With DFT-r2SCAN, we obtain for PdAg₂F₇ (#15) an electrons per atom (filled shells, Ag 4d) of 9.6, a band centre from the valence band top (filled shells, Ag 4d) of -1.80 eV, an electrons per atom (filled shells, Pd 4d) of 7.6, a band centre from the valence band top (filled shells, Pd 4d) of -4.13 eV, an electrons per atom (filled shells, F 2p) of 5.6 and a band centre from the valence band top (filled shells, F 2p) of -3.64 eV.